DFT results

At the ωB97X-D3(BJ) level, gaseous NS (name: nitrogen monosulfide) shows a d(N–S) of 1.482 Å.